First-principles data

Q: What does r²SCAN + Boltzmann transport with a constant relaxation time give for Os3 Sn7 [Im3̄m, no. 229] (r2SCAN-relaxed structure) (remark: this method missed its lab check on Hall coefficients for a constant mean free path)?
A: The ordinary weak-field Hall coefficient at 295 K (negative if electron-like) is 9.07 ×10⁻¹⁰ m³/C.

Q: What does PBEsol + Boltzmann transport with a constant relaxation time give for LiRuSn4 [I4/mcm] (r2SCAN structure) (remark: the same calculation in r2SCAN missed its lab check on Hall coefficients for a constant mean free path; so anisotropic that a polycrystal's value can lie far from the mean)?
A: The ordinary weak-field Hall coefficient at 295 K (negative if electron-like) (field along a) is 5.21 ×10⁻¹⁰ m³/C, the ordinary weak-field Hall coefficient at 295 K (negative if electron-like) (field along c) is 13.8 ×10⁻¹⁰ m³/C and the ordinary weak-field Hall coefficient at 295 K (negative if electron-like) (averaged over directions) is 8.08 ×10⁻¹⁰ m³/C.

Task: estimate the r²SCAN + Boltzmann transport with a constant relaxation time result for Ga2 Pd1 Y1 [Cmcm, no. 63] (crystal structure from r2SCAN, cell edges a, c, b in order of increasing length) (remark: this method missed its lab check on Hall coefficients for a constant mean free path).
Answer: ordinary weak-field Hall coefficient at 295 K (negative if electron-like) (field along a) 2.90 ×10⁻¹⁰ m³/C, ordinary weak-field Hall coefficient at 295 K (negative if electron-like) (field along b) 6.87 ×10⁻¹⁰ m³/C, ordinary weak-field Hall coefficient at 295 K (negative if electron-like) (field along c) 4.68 ×10⁻¹⁰ m³/C and ordinary weak-field Hall coefficient at 295 K (negative if electron-like) (averaged over directions) 4.82 ×10⁻¹⁰ m³/C

Q: What does r²SCAN + Boltzmann transport with a constant relaxation time give for Bi2 Ga1 La1 [P6/mmm, no. 191] (r2SCAN-relaxed structure) (remark: this method missed its lab check on Hall coefficients for a constant mean free path; without dispersion, so weakly bound layers or chains may lie too far apart; a component's sign depends on the scattering that is assumed; so anisotropic that a polycrystal's value can lie far from the mean)?
A: The ordinary weak-field Hall coefficient at 295 K (negative if electron-like) (field along a) is -6.05 ×10⁻¹⁰ m³/C, the ordinary weak-field Hall coefficient at 295 K (negative if electron-like) (field along c) is 21.6 ×10⁻¹⁰ m³/C and the ordinary weak-field Hall coefficient at 295 K (negative if electron-like) (averaged over directions) is 3.17 ×10⁻¹⁰ m³/C.

Q: What does LAK + Boltzmann transport with a constant relaxation time give for Au1 La1 [Cmcm, no. 63] (crystal structure from r2SCAN, cell edges a, c, b in order of increasing length) (remark: the same calculation in r2SCAN missed its lab check on Hall coefficients for a constant mean free path; the mean Hall coefficient's sign depends on the scattering that is assumed)?
A: The ordinary weak-field Hall coefficient at 295 K (negative if electron-like) (field along a) is -2.40 ×10⁻¹⁰ m³/C, the ordinary weak-field Hall coefficient at 295 K (negative if electron-like) (field along b) is -2.22 ×10⁻¹⁰ m³/C, the ordinary weak-field Hall coefficient at 295 K (negative if electron-like) (field along c) is -1.94 ×10⁻¹⁰ m³/C and the ordinary weak-field Hall coefficient at 295 K (negative if electron-like) (averaged over directions) is -2.18 ×10⁻¹⁰ m³/C.

Task: estimate the LAK + Boltzmann transport with a constant relaxation time result for In11 La5 Ni6 [Cmmm, no. 65] (r2SCAN-optimized geometry with lattice parameters c < a < b) (remark: the same calculation in r2SCAN missed its lab check on Hall coefficients for a constant mean free path; so anisotropic that a polycrystal's value can lie far from the mean).
Answer: ordinary weak-field Hall coefficient at 295 K (negative if electron-like) (field along a) -1.56 ×10⁻¹⁰ m³/C, ordinary weak-field Hall coefficient at 295 K (negative if electron-like) (field along b) 18.7 ×10⁻¹⁰ m³/C, ordinary weak-field Hall coefficient at 295 K (negative if electron-like) (field along c) -1.25 ×10⁻¹⁰ m³/C and ordinary weak-field Hall coefficient at 295 K (negative if electron-like) (averaged over directions) 5.30 ×10⁻¹⁰ m³/C

Task: estimate the HSE06 + Boltzmann transport with a constant relaxation time result for B2 Ir5 Mg2 Ti1 [P4/mbm, no. 127] (r2SCAN-relaxed structure) (remark: the same calculation in r2SCAN missed its lab check on Hall coefficients for a constant mean free path; the mean Hall coefficient's sign depends on the scattering that is assumed; so anisotropic that a polycrystal's value can lie far from the mean).
Answer: ordinary weak-field Hall coefficient at 295 K (negative if electron-like) (field along a) 4.57 ×10⁻¹⁰ m³/C, ordinary weak-field Hall coefficient at 295 K (negative if electron-like) (field along c) -13.1 ×10⁻¹⁰ m³/C and ordinary weak-field Hall coefficient at 295 K (negative if electron-like) (averaged over directions) -1.32 ×10⁻¹⁰ m³/C

Q: What does r²SCAN + Boltzmann transport with electron-phonon scattering give for L12 PdCu₃ (remark: this method missed its lab check on Hall coefficients for a constant mean free path)?
A: The ordinary weak-field Hall coefficient at 295 K (negative if electron-like) is -0.714 ×10⁻¹⁰ m³/C and the phonon-limited Hall mobility at 295 K is 26 cm²/(V s).

Q: What does HSE06 + Boltzmann transport with a constant mean free path give for Pt1 Sb1 Se1 [P2₁3, no. 198] (r2SCAN-relaxed structure) (remark: the same calculation in r2SCAN missed its lab check; the mean Hall coefficient's sign depends on the scattering that is assumed)?
A: The ordinary weak-field Hall coefficient at 295 K (negative if electron-like) is 2.64 ×10⁻¹⁰ m³/C.

Task: estimate the HSE06 + Boltzmann transport with a constant mean free path result for Ge1 Ni1 Pd1 [P4/nmm, no. 129] (r2SCAN-relaxed structure) (remark: the same calculation in r2SCAN missed its lab check; the mean Hall coefficient's sign depends on the scattering that is assumed).
Answer: ordinary weak-field Hall coefficient at 295 K (negative if electron-like) (field along a) -7.76 ×10⁻¹⁰ m³/C, ordinary weak-field Hall coefficient at 295 K (negative if electron-like) (field along c) -2.11 ×10⁻¹⁰ m³/C and ordinary weak-field Hall coefficient at 295 K (negative if electron-like) (averaged over directions) -5.88 ×10⁻¹⁰ m³/C

Q: What does r²SCAN + SOC + Boltzmann transport with a constant mean free path give for Ge2 La1 Rh2 [I4/mmm, no. 139] (r2SCAN-relaxed structure) (remark: the same calculation in r2SCAN missed its lab check; a component's sign depends on the scattering that is assumed; so anisotropic that a polycrystal's value can lie far from the mean)?
A: The ordinary weak-field Hall coefficient at 295 K (negative if electron-like) (field along a) is 3.34 ×10⁻¹⁰ m³/C, the ordinary weak-field Hall coefficient at 295 K (negative if electron-like) (field along c) is -5.01 ×10⁻¹⁰ m³/C and the ordinary weak-field Hall coefficient at 295 K (negative if electron-like) (averaged over directions) is 0.556 ×10⁻¹⁰ m³/C.

Task: estimate the PBEsol + Boltzmann transport with a constant relaxation time result for Hf2 Zn1 [I4/mmm, no. 139] (r2SCAN-relaxed structure) (remark: the same calculation in r2SCAN missed its lab check on Hall coefficients for a constant mean free path).
Answer: ordinary weak-field Hall coefficient at 295 K (negative if electron-like) (field along a) -3.82 ×10⁻¹⁰ m³/C, ordinary weak-field Hall coefficient at 295 K (negative if electron-like) (field along c) -2.95 ×10⁻¹⁰ m³/C and ordinary weak-field Hall coefficient at 295 K (negative if electron-like) (averaged over directions) -3.53 ×10⁻¹⁰ m³/C

Task: estimate the LAK + Boltzmann transport with a constant relaxation time result for La2InSi2 [Pbam] (r2SCAN structure, axes c < a < b) (remark: the same calculation in r2SCAN missed its lab check on Hall coefficients for a constant mean free path; a component's sign depends on the scattering that is assumed; so anisotropic that a polycrystal's value can lie far from the mean).
Answer: ordinary weak-field Hall coefficient at 295 K (negative if electron-like) (field along a) -3.04 ×10⁻¹⁰ m³/C, ordinary weak-field Hall coefficient at 295 K (negative if electron-like) (field along b) 2.82 ×10⁻¹⁰ m³/C, ordinary weak-field Hall coefficient at 295 K (negative if electron-like) (field along c) 28.9 ×10⁻¹⁰ m³/C and ordinary weak-field Hall coefficient at 295 K (negative if electron-like) (averaged over directions) 9.57 ×10⁻¹⁰ m³/C

Q: What does RPBE + Boltzmann transport with electron-phonon scattering give for L12 ScPd₃ (remark: the same calculation in r2SCAN missed its lab check on Hall coefficients for a constant mean free path)?
A: The ordinary weak-field Hall coefficient at 295 K (negative if electron-like) is 0.416 ×10⁻¹⁰ m³/C and the phonon-limited Hall mobility at 295 K is 3.3 cm²/(V s).

Task: estimate the r²SCAN + Boltzmann transport with a constant relaxation time result for LiGe [I41/a] (r2SCAN structure) (remark: this method missed its lab check on Hall coefficients for a constant mean free path; its Fermi surface is small, so slight doping could change this greatly; a component's sign depends on the scattering that is assumed).
Answer: ordinary weak-field Hall coefficient at 295 K (negative if electron-like) (field along a) -55.7 ×10⁻¹⁰ m³/C, ordinary weak-field Hall coefficient at 295 K (negative if electron-like) (field along c) 23.4 ×10⁻¹⁰ m³/C and ordinary weak-field Hall coefficient at 295 K (negative if electron-like) (averaged over directions) -29.4 ×10⁻¹⁰ m³/C

Q: What does r²SCAN + Boltzmann transport with a constant relaxation time give for C2 Co1 Lu1 [Amm2, no. 38] (r2SCAN-relaxed structure, a < b < c) (remark: this method missed its lab check on Hall coefficients for a constant mean free path; a component's sign depends on the scattering that is assumed; so anisotropic that a polycrystal's value can lie far from the mean)?
A: The ordinary weak-field Hall coefficient at 295 K (negative if electron-like) (field along a) is 5.93 ×10⁻¹⁰ m³/C, the ordinary weak-field Hall coefficient at 295 K (negative if electron-like) (field along b) is -0.437 ×10⁻¹⁰ m³/C, the ordinary weak-field Hall coefficient at 295 K (negative if electron-like) (field along c) is -4.91 ×10⁻¹⁰ m³/C and the ordinary weak-field Hall coefficient at 295 K (negative if electron-like) (averaged over directions) is 0.192 ×10⁻¹⁰ m³/C.

Q: What does r²SCAN + SOC + Boltzmann transport with a constant relaxation time give for Ta2Si [I4/mcm] (r2SCAN structure) (remark: the same calculation in r2SCAN missed its lab check on Hall coefficients for a constant mean free path)?
A: The ordinary weak-field Hall coefficient at 295 K (negative if electron-like) (field along a) is -6.23 ×10⁻¹⁰ m³/C, the ordinary weak-field Hall coefficient at 295 K (negative if electron-like) (field along c) is -17.6 ×10⁻¹⁰ m³/C and the ordinary weak-field Hall coefficient at 295 K (negative if electron-like) (averaged over directions) is -10.0 ×10⁻¹⁰ m³/C.

Q: What does PBEsol + Boltzmann transport with a constant mean free path give for hafnium silicon telluride (HfSiTe) [P4/nmm, no. 129] (r2SCAN-relaxed structure) (remark: the same calculation in r2SCAN missed its lab check; without dispersion, so weakly bound layers or chains may lie too far apart; so anisotropic that a polycrystal's value can lie far from the mean)?
A: The ordinary weak-field Hall coefficient at 295 K (negative if electron-like) (field along a) is -10.1 ×10⁻¹⁰ m³/C, the ordinary weak-field Hall coefficient at 295 K (negative if electron-like) (field along c) is 0.717 ×10⁻¹⁰ m³/C and the ordinary weak-field Hall coefficient at 295 K (negative if electron-like) (averaged over directions) is -6.52 ×10⁻¹⁰ m³/C.

Q: What does r²SCAN + SOC + Boltzmann transport with a constant mean free path give for Cu9 La1 Mg2 [P6₃/mmc, no. 194] (r2SCAN-relaxed structure) (remark: the same calculation in r2SCAN missed its lab check)?
A: The ordinary weak-field Hall coefficient at 295 K (negative if electron-like) (field along a) is 3.65 ×10⁻¹⁰ m³/C, the ordinary weak-field Hall coefficient at 295 K (negative if electron-like) (field along c) is -2.97 ×10⁻¹⁰ m³/C and the ordinary weak-field Hall coefficient at 295 K (negative if electron-like) (averaged over directions) is 1.45 ×10⁻¹⁰ m³/C.

Task: estimate the HSE06 + Boltzmann transport with a constant mean free path result for pyrochlore bismuth iridate (r2SCAN-relaxed structure) (remark: the same calculation in r2SCAN missed its lab check).
Answer: ordinary weak-field Hall coefficient at 295 K (negative if electron-like) 4.07 ×10⁻¹⁰ m³/C

Task: estimate the r²SCAN + Boltzmann transport with a constant relaxation time result for Ag2 Ca1 [Imma, no. 74] (r2SCAN-relaxed structure, a < b < c) (remark: this method missed its lab check on Hall coefficients for a constant mean free path).
Answer: ordinary weak-field Hall coefficient at 295 K (negative if electron-like) (field along a) -4.72 ×10⁻¹⁰ m³/C, ordinary weak-field Hall coefficient at 295 K (negative if electron-like) (field along b) -1.78 ×10⁻¹⁰ m³/C, ordinary weak-field Hall coefficient at 295 K (negative if electron-like) (field along c) -1.83 ×10⁻¹⁰ m³/C and ordinary weak-field Hall coefficient at 295 K (negative if electron-like) (averaged over directions) -2.78 ×10⁻¹⁰ m³/C

Task: estimate the HSE06 + Boltzmann transport with a constant mean free path result for fluorite-type platinum dialuminide (r2SCAN-relaxed structure) (remark: the same calculation in r2SCAN missed its lab check).
Answer: ordinary weak-field Hall coefficient at 295 K (negative if electron-like) 0.521 ×10⁻¹⁰ m³/C

Task: estimate the PBEsol + Boltzmann transport with a constant relaxation time result for La3Pd4Si4 [Immm] (r2SCAN structure, axes a < b < c) (remark: the same calculation in r2SCAN missed its lab check on Hall coefficients for a constant mean free path; so anisotropic that a polycrystal's value can lie far from the mean).
Answer: ordinary weak-field Hall coefficient at 295 K (negative if electron-like) (field along a) 2.61 ×10⁻¹⁰ m³/C, ordinary weak-field Hall coefficient at 295 K (negative if electron-like) (field along b) 1.58 ×10⁻¹⁰ m³/C, ordinary weak-field Hall coefficient at 295 K (negative if electron-like) (field along c) -2.41 ×10⁻¹⁰ m³/C and ordinary weak-field Hall coefficient at 295 K (negative if electron-like) (averaged over directions) 0.591 ×10⁻¹⁰ m³/C

Q: What does r²SCAN + Boltzmann transport with a constant relaxation time give for Ru5 Si3 [Pbam, no. 55] (r2SCAN-optimized geometry with lattice parameters c < a < b) (remark: this method missed its lab check on Hall coefficients for a constant mean free path; the mean Hall coefficient's sign depends on the scattering that is assumed; so anisotropic that a polycrystal's value can lie far from the mean)?
A: The ordinary weak-field Hall coefficient at 295 K (negative if electron-like) (field along a) is -0.528 ×10⁻¹⁰ m³/C, the ordinary weak-field Hall coefficient at 295 K (negative if electron-like) (field along b) is 0.818 ×10⁻¹⁰ m³/C, the ordinary weak-field Hall coefficient at 295 K (negative if electron-like) (field along c) is -1.72 ×10⁻¹⁰ m³/C and the ordinary weak-field Hall coefficient at 295 K (negative if electron-like) (averaged over directions) is -0.478 ×10⁻¹⁰ m³/C.